Calculated properties

We ran SevenNet-0 (machine-learned potential) on monoclinic intermetallic Ta₅Pt (C2/m) (remark: without LO-TO splitting) and found that its highest-frequency Γ mode without LO–TO splitting is 133 cm⁻¹.

We ran DFT-PBEsol on monoclinic intermetallic Ta₂NbRu₆Pt₃ (C2/m) (pressurized to 4 GPa) (remark: without LO-TO splitting) and found that its highest-frequency Γ mode without LO–TO splitting is 244 cm⁻¹.

We ran HSE12 on rock-salt lead selenide (biaxially strained by +1.2% in the (110) plane) and found that its calculated bandgap is 0.88 eV. Measurements on unstrained PbSe (Fm-3m) find a band gap of 0.27 eV (approximate).

We ran vdW-DF3-opt1 on WPtAu (I4mm) and found that its V/N is 15.9 Å^3/atom.

We ran DFT-HSE06 on trigonal intermetallic Hf₂Rh (P3̄m1) and found that its V/N is 18.4 Å^3/atom.

We ran DFT-r2SCAN on triclinic potassium zinc fluoride K₃ZnF₆ (P1̄) (biaxially strained by +1.5% in the (001) plane) (remark: doubtful: a missing or small moment may come from starting with too little spin, or none) and found that its mean density of states in a window of roughly ±0.2 eV centred on E_F is 1.008 states/eV per atom.

When orthorhombic barium rhodium germanide BaRhGe₃ (Fmm2) is calculated with DFT-r2SCAN, the a-axis length is 6.421 Å, the unit-cell parameter b is 6.431 Å, the unit-cell parameter c is 10.28 Å, the ρ_calc is 7.165 g/cm^3, the mean distance to the closest neighbouring atom is 2.672 Å and the average bond length from Ge to its 4 closest atoms is 2.660 Å.

When tetragonal AgBO₄Si (I4̄) is calculated with MACE-MPA-0 (machine-learned potential), the Hill shear modulus is 48.58 GPa, the aggregate Young's modulus Y (VRH) is 128.5 GPa, the C11 is 207.2 GPa, the C12 is 62.59 GPa, the C13 is 92.88 GPa and the C33 is 172.2 GPa.

When orthorhombic intermetallic Zr₅Ga (Cmmm) is calculated with PET-OMat-S (machine-learned potential), the V/N is 21.6 Å^3/atom.

We ran DFT-r2SCAN on Pt6SiGe (I-42m) and found that its V/N is 15.0 Å^3/atom.

When monoclinic gallium(III) sulfide (-0.5% axial strain in the [010] direction) is calculated with DFT-HSE06, the calculated bandgap is 2.92 eV. Experimentally, unstrained Ga2S3 (α, monoclinic, Cc) has an optical gap of 3.44 eV.

We ran evGW@r2SCAN on monoclinic CsH₂KS₂ (Pm) ((100) plane strained biaxially by +2%, remaining dimensions unchanged) and found that its calculated E_g (direct) is 6.345 eV.

We ran r2SCAN+rVV10 on rhombohedral calcium lanthanum tin oxide CaLa₂SnO₆ (R3) and found that its conduction-band effective mass is 0.67 m0.

We ran PET-OMat-S (machine-learned potential) on half-Heusler lithium zinc arsenide (F4̄3m) (pressurized to 6 GPa) and found that its V/N is 16.1 Å^3/atom.

We ran PET-OMat-S (machine-learned potential) on cubic potassium lithium aluminum hydride K₂LiAlH₆ (Fm3̄m) (biaxially strained by +1.6% in the (001) plane) and found that its strain energy is 0.885 meV atom⁻¹ and its mean biaxial stress (tension positive) is 0.696 GPa.

We ran PET-OMAD-S+D3(BJ) (machine-learned potential) on rhombohedral NaAsF₆ (sodium hexafluoroarsenate) (R3̄) and found that its V/N is 13.7 Å^3/atom.

We ran DFT-HSE06 on GaAl3N3As (Amm2) and found that its mean density of states in a window of roughly ±0.2 eV centred on E_F is 0.051 states/eV per atom.

We ran DFT-PBEsol on orthorhombic SiSn (Imm2) (-3% axial strain in the [001] direction) and found that its strain energy is 5.450 meV atom⁻¹ and its σ_uniaxial (tensile > 0) is -1.944 GPa.

When tetragonal scandium indium aluminum nitride Sc₂InAlN₄ (P4mm) is calculated with evGW0@r2SCAN, the calculated E_g (direct) is 1.754 eV.

We ran DFT-PBEsol on orthorhombic zirconium ruthenium palladium silicide Zr₂Ru₃PdSi₃ (Amm2) (remark: without LO-TO splitting) and found that its highest-frequency Γ mode without LO–TO splitting is 407 cm⁻¹.

We ran rVV10 on triclinic BrGaI₂ (P1̄) and found that its V/N is 37.8 Å^3/atom.

When orthorhombic iron cobalt boride FeCoB₂ (Imm2) is calculated with DFT-r2SCAN, the formation energy is -0.03 eV atom⁻¹.

When rhombohedral indium gallium aluminum phosphide InGa₄Al₂P₇ (R3m) is calculated with DFT-PBEsol, the bulk elastic modulus is 82 GPa.

When orthorhombic C₂GeSi₅ (Pmm2) (+3.6% axial strain along [100] at fixed cross-section) is calculated with mBEEF, the strain energy is 15.94 meV atom⁻¹ and the σ_uniaxial (tensile > 0) is 9.243 GPa.